DFT results

| crystal | system | theory | remark | net Bader charge of the reacting Hf atom at the TS [e] | net Bader charge of the reacting C atom at the TS [e] |
|---|---|---|---|---|---|
| a-HfO2 with an OH site density of 6.7 sites/nm² | reaction butanal → butanal* (bound by its C and its O), in-plane cell area 1.19 nm² | r2SCAN+rVV10 | one patch of a glass that a learned potential made | 2.73 | 1.00 |